Simulation summary

Q: What does HSE06-D3(BJ) on r2SCAN+rVV10 geometries give for PtSSe/PtS2 heterobilayer (top/bottom) in AbC/BaC stacking, upper layer S-Pt-Se bottom to top (stacking written from the bottom layer up, anion sites capitalized, lattice mismatch fully accommodated by strain) (remark: not checked against measurements; sensitive to the layer spacing, which this method didn't relax)?
A: The total energy relative to the AbC AcB stacking is 2.70 meV per unit cell.

Q: What does DFT-LDA give for ZrSSe/PtSe2 heterobilayer (top/bottom) in AbC/BaC stacking, upper layer S-Zr-Se bottom to top (stacking written from the bottom layer up, anion sites capitalized, lattice mismatch fully accommodated by strain) (remark: not checked against measurements)?
A: The total energy relative to the AbC AcB stacking is -22.56 meV per unit cell, the interlayer distance between facing atomic planes is 2.859 Å, the potential step (top vacuum minus bottom vacuum) is -57.5 mV, the ω_shear (rigid layers) is 15.3 1/cm and the interlayer breathing mode frequency in the rigid-layer approximation is 34.2 1/cm.

Q: What does r2SCAN+rVV10 give for SnSSe (Se-Sn-S from the bottom) on ZrS2 at an upper-layer sliding of 7/12 of the long cell diagonal from AbC CbA stacking (sites lettered from the bottom, anions upper-case, strained to a shared lattice, AbC AcB at 1/3) (remark: not checked against measurements)?
A: The total energy relative to the AbC AcB stacking is 17.89 meV per unit cell, the interlayer distance between facing atomic planes is 3.214 Å and the potential step (top vacuum minus bottom vacuum) is -271.6 mV.

Task: estimate the r2SCAN+rVV10 result for a bilayer of HfSSe (Se-Hf-S from the bottom) on HfSSe (S-Hf-Se from the bottom) with its upper layer shifted 1/6 of the cell's long diagonal from AbC CbA stacking (sites lettered from the bottom, anions in capitals, AbC AcB is at 1/3) (remark: not checked against measurements).
Answer: total energy relative to the AbC AcB stacking 40.90 meV per unit cell, interlayer distance between facing atomic planes 3.504 Å and potential step (top vacuum minus bottom vacuum) 13.6 mV